gas-phase reaction AsH2(iBu) → AsH2 + iBu by a collision-limit estimate on ωB97M-V//PBE0-D3(BJ) (remark: not checked against measurements) → log10 k∞ (s⁻¹), upper bound, 200 °C -8.9, log10 k∞ (s⁻¹), upper bound, 300 °C -4.0, log10 k∞ (s⁻¹), upper bound, 400 °C -0.6
diamond-cubic Ge (Fd-3m), interstitial Li, in its lowest form at each charge by r2SCAN → relaxation volume at charge +1, Fermi level at the top of the valence band 9.1 Å³, relaxation volume of the defect with charge +1, electron chemical potential at the CBM 16.5 Å³, sensitivity of the defect formation energy to biaxial tensile strain in the (001) plane, charge state +1, electron chemical potential at the VBM -53 meV/%, slope of defect formation energy vs. tensile strain, uniaxial stress along [110], charge +1, Fermi level at the valence band edge -26 meV/%